Q: What does PBEsol+DMFT give for cubic Ti$_{3}$Ir (space group No. 225)?
A: The largest lasting moment of a d shell in the paramagnet is 0.672 μB, the largest instantaneous moment of a d shell is 1.780 μB and the mass enhancement of the quasiparticles is 1.411.

Q: What does PBEsol+DMFT give for hexagonal TiZn$_{3}$ (space group No. 194)?
A: The largest lasting moment of a d shell in the paramagnet is 0.230 μB, the largest instantaneous moment of a d shell is 1.810 μB and the mass enhancement of the quasiparticles is 1.209.

Q: What does PBEsol+DMFT give for Fe3PbSi2 (space group P-6m2)?
A: The largest lasting moment of a d shell in the paramagnet is 1.345 μB, the largest instantaneous moment of a d shell is 2.085 μB and the mass enhancement of the quasiparticles is 3.340.

Q: What does PBEsol+DMFT give for tetragonal ScRhPt2 (space group P4/mmm, no. 123)?
A: The largest lasting moment of a d shell in the paramagnet is 0.117 μB, the largest instantaneous moment of a d shell is 1.216 μB and the mass enhancement of the quasiparticles is 1.077.

Task: estimate the PBEsol+DMFT result for orthorhombic MnPt$_{2}$ (space group No. 71) (at the lattice parameters of VPt$_{2}$).
Answer: largest lasting moment of a d shell in the paramagnet 3.652 μB and largest instantaneous moment of a d shell 3.808 μB

Q: What does PBEsol+DMFT give for monoclinic copper(III) fluoride (space group No. 12)?
A: The largest lasting moment of a d shell in the paramagnet is 1.797 μB and the largest instantaneous moment of a d shell is 1.844 μB.

Q: What does PBEsol+DMFT give for Fe5Ni3 (space group R32)?
A: The largest lasting moment of a d shell in the paramagnet is 2.188 μB and the largest instantaneous moment of a d shell is 2.561 μB.

Q: What does PBEsol+DMFT give for cubic Rb$_{2}$PdH$_{6}$ (space group No. 225)?
A: The largest lasting moment of a d shell in the paramagnet is 0.018 μB and the largest instantaneous moment of a d shell is 0.836 μB.

Q: What does PBEsol+DMFT give for tetragonal Pb$_{2}$CuAuO$_{4}$ (space group No. 123) (remark: doubtful: the run may have ended in a false, metastable or unconverged electronic or spin state)?
A: The largest lasting moment of a d shell in the paramagnet is 0.031 μB, the largest instantaneous moment of a d shell is 0.507 μB and the mass enhancement of the quasiparticles is 1.005.

Q: What does PBEsol+DMFT give for trigonal CaMn$_{2}$As$_{2}$ (space group No. 164) (+2% isotropic strain within the (0001) plane) (remark: not the ground state)?
A: The largest lasting moment of a d shell in the paramagnet is 4.100 μB and the largest instantaneous moment of a d shell is 4.174 μB.

Task: estimate the PBEsol+DMFT result for monoclinic PdSnS$_{4}$ (space group No. 12).
Answer: largest lasting moment of a d shell in the paramagnet 0.026 μB and largest instantaneous moment of a d shell 0.993 μB

Task: estimate the PBEsol+DMFT result for tetragonal Tl$_{2}$MnSnTe$_{4}$ (space group No. 121).
Answer: largest lasting moment of a d shell in the paramagnet 4.799 μB and largest instantaneous moment of a d shell 4.821 μB

Task: estimate the PBEsol+DMFT result for rhombohedral BaNiLiGa (space group No. 160).
Answer: largest lasting moment of a d shell in the paramagnet 0.082 μB, largest instantaneous moment of a d shell 0.950 μB and mass enhancement of the quasiparticles 1.150

Task: estimate the PBEsol+DMFT result for orthorhombic Mn$_{2}$Co$_{3}$Al (space group No. 65) (+2.25% isotropic strain within the (100) plane).
Answer: largest lasting moment of a d shell in the paramagnet 3.309 μB and largest instantaneous moment of a d shell 3.519 μB

Q: What does PBEsol+DMFT give for tetragonal zinc titanium nitride (space group No. 122) (+3.38% shear deformation between [001] and [100])?
A: The largest lasting moment of a d shell in the paramagnet is 0.023 μB and the largest instantaneous moment of a d shell is 1.337 μB.

Task: estimate the PBEsol+DMFT result for hexagonal WMoS$_{4}$ (space group No. 187).
Answer: largest lasting moment of a d shell in the paramagnet 0.059 μB and largest instantaneous moment of a d shell 1.725 μB

Q: What does PBEsol+DMFT give for NbNi2Al (space group P63/mmc)?
A: The largest lasting moment of a d shell in the paramagnet is 0.085 μB, the largest instantaneous moment of a d shell is 1.756 μB and the mass enhancement of the quasiparticles is 1.267.

Task: estimate the PBEsol+DMFT result for rhombohedral CdMn$_{2}$ZrO$_{6}$ (space group No. 146).
Answer: largest lasting moment of a d shell in the paramagnet 4.788 μB and largest instantaneous moment of a d shell 4.809 μB

Task: estimate the PBEsol+DMFT result for FeZn3Te4 (space group P-42m).
Answer: largest lasting moment of a d shell in the paramagnet 3.794 μB and largest instantaneous moment of a d shell 3.830 μB

Task: estimate the PBEsol+DMFT result for cubic CdMnCr$_{4}$Se$_{8}$ (space group No. 216) (at the lattice parameters of MgMnCr$_{4}$Se$_{8}$).
Answer: largest lasting moment of a d shell in the paramagnet 4.748 μB and largest instantaneous moment of a d shell 4.777 μB

Q: What does PBEsol+DMFT give for oP10-chromium tetraboride?
A: The largest lasting moment of a d shell in the paramagnet is 0.096 μB, the largest instantaneous moment of a d shell is 1.766 μB and the mass enhancement of the quasiparticles is 1.109.

Task: estimate the PBEsol+DMFT result for Ti4N (space group Pm-3m).
Answer: largest lasting moment of a d shell in the paramagnet 0.353 μB, largest instantaneous moment of a d shell 1.716 μB and mass enhancement of the quasiparticles 1.274

Task: estimate the PBEsol+DMFT result for AuRhS2 (space group R-3m).
Answer: largest lasting moment of a d shell in the paramagnet 0.025 μB and largest instantaneous moment of a d shell 1.161 μB

Task: estimate the PBEsol+DMFT result for trigonal PdCu$_{2}$ (space group No. 164).
Answer: largest lasting moment of a d shell in the paramagnet 0.020 μB, largest instantaneous moment of a d shell 0.617 μB and mass enhancement of the quasiparticles 1.020